Compound, Symmetry, Case, Theory, Remark, Result
MgZnS2, P-4m2, "Cu substitutional on Mg (CuMg), substituted fraction x = 1/8", DFT (LDA), doubtful: it includes the strain energy of another functional's geometry, energy of substitution 2.8 eV
Mg2Pd3Sn2, R3m, "neutral vacant Sn site (VSn) (11-fold site), 28-atom cell, chemical potentials of the pure elements", DFT-HSE06, doubtful: it includes the strain energy of another functional's geometry, formation enthalpy 2.0 eV